At the HSE06 level, Zn16S17 [C2] shows a cell volume per atom of 20.1 Å3/atom. According to r2SCAN, LaZnSbO (102) [P4/nmm, tetragonal] (remark: on (102), next to La and O) has a H2 dissociation barrier starting from the gas-phase molecule at the r2SCAN level of 0.67 eV, a H2 dissociation barrier relative to the adsorbed molecule at the r2SCAN level of 0.76 eV, a r²SCAN transition state energy for dissociative chemisorption of H2 of 0.67 eV and a r²SCAN co-adsorption energy of adjacent H2 fragments of 0.55 eV. According to r2SCAN, β-lithium gallium oxide has a formation energy per atom of -2.22 eV per atom. According to r2SCANh, Li11CuZr4Nb4Te8O48 [P1, triclinic] has a theoretical band gap including spin-orbit coupling of 1.79 eV, a calculated density of 5.30 g/cc and an energy above the convex hull of competing phases of 20 meV per atom. At the G0W0 with spin-orbit coupling level, ZnBeTe2 [I-42d, tetragonal] shows a theoretical electronic band gap of 2.88 eV. According to r2SCAN+U+rVV10, CuAlO(AsO4) [P21/m, monoclinic] has a bulk modulus B0 of 53 GPa. At the HSE06 level, WSiO5 [C2/c, monoclinic] shows a theoretical smallest direct gap of 3.86 eV. At the HSE06 level, Mg16GeTe18 [P3, trigonal] shows a theoretical electronic band gap of 1.73 eV.